DFT results

compound & symmetry & case & functional & remark & result \\
\hline
Ag2TeI4 & I4/m & - & DFT-LDA & doubtful & hole mass (harmonic mean over directions) 2.813 m_e \\
(11-20) MnFe2Ni surface & R-3m, no. 166 & 4.9 Å thin film & r2SCAN meta-GGA & doubtful & work function 4.01 eV \\